First-principles data

Formula & System & Theory & Remark & Arrhenius activation energy of molecular desorption at 250 °C [eV] & log10 k_des (k_des in s⁻¹) for desorption of the intact molecule at 150 °C & log10 k_des (k_des in s⁻¹) for desorption of the intact molecule at 250 °C & log10 k_des (k_des in s⁻¹) for desorption of the intact molecule at 350 °C & log10 k_des (k_des in s⁻¹) for desorption of the intact molecule at 450 °C \\
\hline
amorphous Al2O3 with 7.2 OH per nm² & chlorotrimethylsilane adsorbed, 1.11 nm² cell & transition-state theory on rev-vdW-DF2//r2SCAN+rVV10 & not checked against measurements; one patch of a glass that a learned potential made; the slab has a lower form & 0.55 & 9.9 & 11.2 & 12.0 & 12.6 \\